First-principles data

DFT (PBEsol) predicts that Cu3AsS4 (space group P-43m) (-2.4% biaxial strain in the (001) plane) has a density of states within about 0.2 eV of the Fermi energy of 0.295 states/eV per atom, an E_strain of 5.599 meV atom⁻¹ and a mean in-plane stress σ_∥ (positive = tensile) of -2.112 GPa.